Al₄SiO₈ [C2/m] / r2SCAN meta-GGA / bulk modulus B: 204 GPa [measured: Al4SiO8 (mullite, Pbam): bulk modulus = 167.5 GPa (single crystal, 298 K, derived from single-crystal elastic constants, resonant ultrasound spectroscopy)]